At the r2SCAN+rVV10 level, MoWS$_3$Se (space group Cm, No. 8) (+0.75% equibiaxial strain in (100)) shows a theoretical electronic band gap of 0.9 eV. At the PBE0 level, GaB3N2P2 (space group Imm2) shows a theoretical electronic band gap of 2.9 eV. At the LDA level, TiIn$_2$MnO$_6$ (space group P$\bar{6}$m2, No. 187) (constrained to the CoIn$_2$TiO$_6$ lattice) shows a theoretical electronic band gap of 0.0 eV. At the HSE06 level, AlInScN$_3$ (space group P3m1, No. 156) shows a theoretical electronic band gap of 2.5 eV.